## YSc5N6 (space group P4/mmm), neutral N vacancy (site 3 of 4), 48-atom cell, from the pure elements
hybrid DFT (HSE06) results
remark: doubtful
energy of formation: 3.64 eV

## Ba6O5F (space group C2/m)
hybrid DFT (HSE06) results
calculated energy gap: 0.00 eV

## FeNi3 (space group Cm), neutral Ni vacancy (site 2 of 4), supercell of 32 atoms
r²SCAN+rVV10 results
average DOS within approximately ±0.4 eV of the Fermi level: 0.849 states/eV per atom
spin polarization P close to the Fermi level: -66.95 %
net spin magnetic moment per cell: 40.03 μ_B
maximum spin magnetic moment on a single atom: 3.113 μ_B

## Rh3Ta (0001) surface (space group P6_3/mmc), film thickness 19.9 Å
hybrid DFT (HSE06) results
calculated energy gap: 0.00 eV

## MoTaC2 (space group P-3m1), neutral Mo vacancy, 36-atom simulation cell, with respect to the elemental phases
DFT (r2SCAN) results
energy of formation: 4.67 eV

## Ge5Si (1 0 0) surface (space group P2_1), H-terminated 11.8 Å slab
hybrid DFT (HSE06) results
electron affinity: 3.64 eV

## PtPdSb2 (space group P-3m1), Sn on the Sb site, on 1 of 18 sublattice sites
mBEEF results
average DOS within approximately ±0.4 eV of the Fermi level: 0.491 states/eV per atom

## Zn4PdPt (space group C2/m)
DFT (r2SCAN) results
E_form: -0.44 eV per atom

## Cu2AgCo2 (space group R-3m), Li on the Ag site, on 1 of 7 sublattice sites
DFT (PBEsol) results
average DOS within approximately ±0.4 eV of the Fermi level: 0.620 states/eV per atom
spin polarization P close to the Fermi level: -49.56 %
net spin magnetic moment per cell: 22.58 μ_B
maximum spin magnetic moment on a single atom: 1.670 μ_B

## MoNb2Ti (1 1 0) surface (space group F-43m), film thickness 4.5 Å
BLYP results
average DOS within approximately ±0.2 eV of the Fermi level: 1.527 states/eV per atom

## IrMo3Ta4 (space group Pmmm)
PET-OMat-S (machine-learned potential) results
bulk modulus K: 235 GPa

## monoclinic wolframite NbScO4, Ca on the Sc site, on 1 of 4 sublattice sites
DFT (r2SCAN) results
a: 4.898 Å
cell parameter along the b axis: 5.709 Å
c: 5.157 Å
mean dopant–neighbour distance over the 6 closest atoms: 2.296 Å
change in cell volume per atom: 3.191 %